Calculated properties

r²SCAN+U predicts that NaCu2UCl8 in P-1 has a ΔEf of -1.49 eV/atom.

r²SCAN+rVV10 predicts that C7H2F5NO in P21/c has a ΔEf of -0.76 eV/atom.

DFT (r2SCAN) gives Ti4Co3 in R-3 a ΔEf of -0.29 eV/atom.

r²SCAN+rVV10 gives chromium antimony triselenide (CrSbSe3) in P21/m a ΔEf of -0.54 eV/atom.

r²SCAN+rVV10 gives Rb4PaU3S8 in R-3m a ΔEf of -1.74 eV/atom.

DFT (r2SCAN) predicts that Ca2Rh5Ga4 in Fmmm has a ΔEf of -0.68 eV/atom.

r²SCAN+rVV10 gives Ba3Pd2Sb3 in Cmcm a ΔEf of -1.06 eV/atom.

r²SCAN+U predicts that MgInUCl6 in P-31c has a ΔEf of -1.90 eV/atom.

r²SCAN+rVV10 predicts that C15H18Cl2S2 in C2/c has a ΔEf of -0.10 eV/atom.

DFT (r2SCAN) gives AgCr5S8 in P21/m a ΔEf of -0.94 eV/atom.

DFT (r2SCAN) gives CoRhTiSe4 in Cm a ΔEf of -0.78 eV/atom.

DFT (r2SCAN) gives Y3GeOS in P21/m a ΔEf of -2.17 eV/atom.